{"formula": "α-cristobalite SiO2 (101) with silanol number αOH = 4.9 nm⁻² (single silanols)", "case": "C atom (in C4H13N2OZr; bonded to 3 H and N; C-N 1.45 Å) of the adsorbed product of the step O-Zr(NMe2)3* + H2O → O-Zr(NMe2)2(OH)* + HNMe2 (earlier: Zr(NMe2)4 binds at O-H and loses NMe2 as HNMe2), surface concentration Γ = 0.61 nm⁻²", "xc": "HSE06 ΔSCF on r2SCAN+rVV10 geometries", "remark": "not checked against measurements; the product may have lower forms", "core-level C 1s binding-energy shift (relative to C bonded to 3 H and N in gaseous Zr(NMe2)4) [eV]": 0.64}
{"formula": "amorphous Ga2O3", "case": "Ga atom (with a share of the trapped electrons; neighbours O at 1.90, 1.92 and 1.95 Å; nearest metal Ga at 2.51 Å; 1.22 Å from the defect) at an O vacancy (charge 0; the missing O was bonded to 3 Ga; nearest metals Ga at 1.2 Å, Ga at 1.9 Å, Ga at 2.5 Å, Ga at 3.3 Å and Ga at 3.4 Å)", "xc": "LAK ΔSCF on r2SCAN geometries", "remark": "not checked against measurements; a learned potential made the glass; includes a lasting rearrangement of the glass", "core-level Ga 2p binding-energy shift (relative to its element's mean in the defect-free film) [eV]": -0.06}
{"formula": "bare Ru(0001)", "case": "reaction Ru(dmpd)2 → C14H21Ru* + H* (by C-H scission; Ru(dmpd)2 = bis(2,4-dimethylpentadienyl)ruthenium) at a full inhibitor layer of acetic acid (bound by AcOH → C2H3O2* + ½ H2; 7.6 per nm²), less one molecule per cell,, 1.57 nm² cell", "xc": "r2SCAN+rVV10", "remark": "not checked against measurements; a product has no bond to the surface, and might desorb", "reaction energy (from the separated reactants to the adsorbed products) [eV]": 0.45}
{"formula": "Si3N4 on polar Al0.25Ga0.75N surfaces", "case": "N atom (bonded to 3 Si at 1.70 to 2.04 Å; 2.0 Å from the defect's centre; 1.8 Å into the amorphous Si3N4 from the interface at the N face (000-1) of Al0.25Ga0.75N) at a Si dangling bond (backed by three N) (charge -1; 1.0 Å into the amorphous Si3N4 from the interface at the N face (000-1) of Al0.25Ga0.75N) in a stack", "xc": "HSE06 ΔSCF", "remark": "atoms' shifts narrowly missed their lab check; one small model of the interface; includes this model's interface dipole", "core-level N 1s binding-energy shift (relative to the mean line inside the Al0.25Ga0.75N without the defect) [eV]": -0.81}
{"formula": "Hf3Cu4Si4", "sg": "Immm", "case": "r2SCAN structure, axes a < b < c", "xc": "r2SCAN with spin–orbit coupling", "ballistic conductance per area (across the (001) plane) [×10¹⁵ S/m²]": 0.386, "ballistic conductance per area (across the (100) plane) [×10¹⁵ S/m²]": 0.365, "ballistic conductance per area (across the (010) plane) [×10¹⁵ S/m²]": 0.501, "ballistic conductance per area (across the (110) plane) [×10¹⁵ S/m²]": 0.406, "ballistic conductance per area (across the (101) plane) [×10¹⁵ S/m²]": 0.361, "ballistic conductance per area (across the (011) plane) [×10¹⁵ S/m²]": 0.479}
{"formula": "dissociative electron attachment to gas-phase SiCl2I yielding Cl⁻ and SiClI", "xc": "B2GP-PLYP-D3(BJ)//ωB97X-D3(BJ)", "remark": "not checked against measurements", "thermochemical threshold energy at 0 K [eV]": -0.60}
{"formula": "ZrCl4 on pristine cubic (bixbyite) In2O3(111)", "case": "non-dissociative adsorption, θ = 0.56 nm⁻²", "xc": "r2SCAN+rVV10", "remark": "partly dissociated, with a bond stretched by over 18%; at best metastable, as a reacted form is lower in r2SCAN+rVV10", "deformation energy of the surface [eV]": 0.99, "deformation energy of the adsorbate [eV]": 2.57, "interaction energy of the deformed adsorbate and surface [eV]": -6.41, "nonlocal dispersion term of the adsorption energy [eV]": -0.48, "zero-point energy change on adsorption [eV]": 0.02, "highest harmonic wavenumber of the adsorbate [cm-1]": 409}
{"formula": "gaseous IrOCl4", "case": "name: tetrachlorooxoiridium", "xc": "r2SCAN-D4//ωB97X-D3(BJ)", "remark": "not checked against measurements", "adiabatic ionization energy (the cation is rearranged) [eV]": 10.37, "vertical electron affinity [eV]": 3.73, "adiabatic electron affinity [eV]": 4.33, "anion vertical detachment energy [eV]": 4.57}